First-principles data

TaVNi6 (space group Cmmm); r²SCAN; atomic volume: 11.5 A^3/atom
OsNO2F6 (space group Cmmm), P = 6 GPa; MS1; total magnetic moment per atom: 0.30 μ_B/atom
Y3Co2Ga (space group P4/mmm), -2.25% biaxial strain in the (001) plane; PBEsol; density of states within about 0.2 eV of the Fermi energy: 0.528 states/eV per atom; degree of spin polarisation around EF: 8.52 %; max. atomic spin moment ms: 0.678 μB; elastic strain energy: 5.343 meV atom⁻¹; average in-plane stress (σxx + σyy)/2 (tensile > 0): -2.303 GPa
LiTaN2 (space group I-42d); SOGGA11; one-third of the trace of the high-frequency dielectric tensor: 6.189; polarization-averaged long-wavelength refractive index: 2.488; birefringence (ne − no): 0.237